crystal, symmetry, system, method, result
Ru3HfSc2, No. 123, -, rev-vdW-DF2, mean density of states in a window of roughly ±0.2 eV centred on E_F 0.599 states/eV per atom
Pt2Ti2S3Se5, No. 6, "neutral S vacancy defect (v_S) (site 2 of 3), 24 atoms per supercell", r2SCAN+D3(BJ), mean density of states in a window of roughly ±0.4 eV centred on E_F 0.308 states/eV per atom